First-principles data

| Formula | Symmetry | System | Functional | Surface energy [J/m²] |
|---|---|---|---|---|
| C$_{8}$H$_{10}$K$_{4}$O$_{13}$ (001) | C2 | top layer H, then KO$_{2}$ | r²SCAN+rVV10 | 0.29 |
| Mn1 Rh1 Sb1 (100) | F$\bar{4}$3m | top layer half a layer of Rh, then MnSb | DFT (r2SCAN) | 1.39 |
| Bi1 F6 Ga1 (01$\bar{1}$2) | R$\bar{3}$ | top layer F, then 2 F | DFT (r2SCAN) | 0.38 |
| H8 O8 Pt1 Sr2 (100) | P2$_{1}$/c | top layer H, then O, H and O | DFT (r2SCAN) | 0.35 |
| O13 V6 (115) | Fmmm | top layer O (out of 5 O), then 4 O (out of 5 O) and V | DFT (r2SCAN) | 1.09 |
| CaMn2O4 | Pbcm | (100) surface, ending in Ca over O and Mn2O3 | r²SCAN+U | 0.88 |
| Pd2 Ru1 Y3 (100) | P4/mmm | top layer half a layer of Y, then RuPd$_{2}$ | DFT (r2SCAN) | 1.74 |
| fergusonite CeNbO$_{4}$ (11$\bar{1}$) | - | top layer O, then Ce | r²SCAN+U | 1.05 |
| Al1 Co1 Ga2 (010) | Cmcm | top layer Al, then 2 Ga | DFT (r2SCAN) | 1.28 |
| ZrTi2N | Cmmm | (110) surface, ending in half a plane of Zr over Ti | DFT (r2SCAN) | 2.34 |
| Br3 Cu1 Rb2 (013) | Pnma | top layer Cu, then Rb | r²SCAN+rVV10 | 0.21 |
| Ga1 Mn1 Sn1 (001) | I4/mmm | top layer Sn, then Ga | DFT (r2SCAN) | 0.76 |
| C1 Cr3 Ge1 (130) | Cmcm | top layer Ge, then 3 Cr | DFT (r2SCAN) | 1.51 |
| Ba5 Mg2 (010) | Ibam | top layer Ba, then Mg | DFT (r2SCAN) | 0.42 |
| Ca2ZnSbN | P4/mmm | (101) surface, ending in half a plane of CaZn over CaSbN | DFT (r2SCAN) | 0.56 |
| Ti3Se4 | C2/m | (001) surface, ending in half a plane of Se over half a plane of Ti, half a plane of Se and Ti | DFT (r2SCAN) | 0.82 |
| Ni1 Pt1 Si2 (001) | P2$_{1}$/m | top layer Si, then Pt | DFT (r2SCAN) | 1.58 |
| Al12 Ca1 O27 Si4 (11$\bar{2}$2) | P$\bar{3}$ | top layer O (out of 3 O), then half a layer of O, 2 O (out of 3 O) and O | DFT (r2SCAN) | 1.60 |
| P1 Ti3 (110) | P4$_{2}$/n | top layer 2 Ti, then TiP | DFT (r2SCAN) | 2.01 |
| Ba1 Ca2 Te3 (10$\bar{1}$0) | P$\bar{3}$m1 | top layer Ca (out of CaTe), then Te (out of CaTe) and BaTe | r²SCAN+rVV10 | 0.82 |
| Al2 Pt2 Zn1 (10$\bar{1}$0) | P$\bar{3}$m1 | top layer half a layer of Zn, then PtAl | DFT (r2SCAN) | 1.45 |
| Ag1 Sn3 Zr5 (0001) | P6$_{3}$/mcm | top layer half a layer of Zr$_{2}$Ag, then Zr$_{3}$Sn$_{3}$ | DFT (r2SCAN) | 1.54 |
| B1 Li1 O3 Sr1 (10$\bar{1}$) | P2$_{1}$/c | top layer LiO, then O | DFT (r2SCAN) | 0.50 |
| Al1 C1 Ta3 (130) | Cmcm | top layer Al, then 3 Ta | DFT (r2SCAN) | 2.33 |